crystal, space group, case, method, result
CoGeIrV, P4mm, -, DFT (LDA), electronic density of states near the Fermi level (within about 0.2 eV) 1.361 states/eV per atom; average Fermi velocity 1.916 10⁵ m/s
AsCoPd, P4/nmm, -, DFT (r2SCAN), electronic density of states near the Fermi level (within about 0.2 eV) 0.198 states/eV per atom
CoRh4Ti5, P4/mmm, -, WC, electronic density of states near the Fermi level (within about 0.2 eV) 1.133 states/eV per atom; degree of spin polarisation around EF 1.19 %
Ti6MoFe, I4/mmm, +2.25% uniaxial strain along [001], TPSS, electronic density of states near the Fermi level (within about 0.2 eV) 1.366 states/eV per atom
ordered Mg0.5Zn0.5MoAs2, P-3m1, -, LAK, electronic density of states near the Fermi level (within about 0.2 eV) 0.213 states/eV per atom
Pd3Cu3Au2, Cmmm, +2% biaxial strain in the (001) plane, DFT (r2SCAN), electronic density of states near the Fermi level (within about 0.2 eV) 0.403 states/eV per atom; energy difference ΔE with respect to the unstrained lattice 4.354 meV per atom; average in-plane stress (σxx + σyy)/2 (tensile > 0) 2.133 GPa
SeTa2, P4/nmm, -1% isotropic strain within the (001) plane, r2SCAN+D3(BJ), electronic density of states near the Fermi level (within about 0.2 eV) 0.623 states/eV per atom; energy difference ΔE with respect to the unstrained lattice 4.140 meV per atom; average in-plane stress (σxx + σyy)/2 (tensile > 0) -3.645 GPa
Cu3Ti2, P4/nmm, +3.6% isotropic strain within the (001) plane, BLYP, electronic density of states near the Fermi level (within about 0.2 eV) 0.519 states/eV per atom; degree of spin polarisation around EF 0.50 %; largest atomic spin magnetic moment 0.240 μB
AsBi2Ga3, P4/mmm, -, SCAN, electronic density of states near the Fermi level (within about 0.2 eV) 0.443 states/eV per atom
Hg2MgTe3, I4/mmm, -, DFT (r2SCAN), electronic density of states near the Fermi level (within about 0.2 eV) 0.350 states/eV per atom
Bi2EuMg, I4/mmm, -, rev-vdW-DF2+U, electronic density of states near the Fermi level (within about 0.2 eV) 0.155 states/eV per atom; degree of spin polarisation around EF 2.79 %; largest atomic spin magnetic moment 6.745 μB
L10 RhV, -, pressurized to 6 GPa, SCAN, electronic density of states near the Fermi level (within about 0.2 eV) 0.990 states/eV per atom; average Fermi velocity 4.670 10⁵ m/s